First-principles data

r2SCAN+rVV10//rev-vdW-DF2 run on NH₂ adsorbed on a (211) rhodium surface already carrying 1.7 ethylcyclopentadienyl ligands per square nanometer, A = 1.78 nm² (remark: the same calculation in rev-vdW-DF2 missed its lab check on clean surfaces; the slab's lower magnetic state isn't used; the clean surface's cell may differ in width) finished: change in adsorption energy from the clean surface (positive if weaker) = 0.09 eV
PBE0-D3(BJ)//ωB97X-D3(BJ) run on reaction ScCl₃(thf)(g) + e⁻ → ScCl₂(thf)⁻(g, loosely bound fragments) + Cl(g), thf: tetrahydrofuran (remark: not checked against measurements) finished: thermochemical threshold energy at 0 K = 5.08 eV
RPBE ΔSCF on r2SCAN+rVV10 geometries run on (2×2)-O/Ru(0001) (0.25 ML, hcp hollow), surface Ru atom (bonded to O and 9 Ru, and to 2 C and Cr of the adsorbate; 0.9 Å below the adsorbate-free surface's top heavy atom; one of 3 alike) beside intact adsorbed Cr(CO)6, coverage 0.99 × 10¹⁴ cm⁻² (remark: its lab check passed, but had no case like this; at best metastable, as a reacted form is lower) finished: core-level Ru 3d5/2 binding energy (from the Fermi level, calibrated to one measured line) = 280.19 eV, core-level Ru 3d5/2 binding-energy shift (relative to the substrate's own line) = 0.20 eV
harmonic transition-state theory on optB88-vdW//rev-vdW-DF2 run on the reaction H2* → 2 H* on Si-terminated Mo3Si(110) precovered with 17.7 H per nm², 1.35 nm² cell (remark: the same calculation in rev-vdW-DF2 missed its lab check on clean surfaces' barriers; the layer rearranges into a higher form than its reference, and a lower one may exist; the search may have missed a lower arrangement of the layer) finished: log10 of the reaction probability per collision from the gas (300 °C, if the layer doesn't block it) = -6.5